Calculated properties

- otherwise H-terminated Si(110), reaction SiHCl3(g) → SiHCl2* + Cl* (dissociative adsorption) at two top atoms that surface each other across a trough (bare Si and bare Si), 1.25 nm² surface cell: transition-state theory on rev-vdW-DF2//r2SCAN+rVV10 (remark: r2SCAN+rVV10 missed its lab check on barriers) log10 of the rate in s⁻¹ per unoccupied site for gas-phase reactant at 1 Torr crossing the barrier at 400 °C 2.0, log10 of the rate in s⁻¹ per unoccupied site for gas-phase reactant at 1 Torr crossing the barrier at 600 °C 1.9, log10 of the rate in s⁻¹ per unoccupied site for gas-phase reactant at 1 Torr crossing the barrier at 800 °C 1.9, log10 of the rate in s⁻¹ per unoccupied site for gas-phase reactant at 1 Torr crossing the barrier at 1000 °C 1.9, log10 of the rate constant in s⁻¹ from the adsorbed state at 400 °C 11.0, log10 of the rate constant in s⁻¹ from the adsorbed state at 600 °C 11.2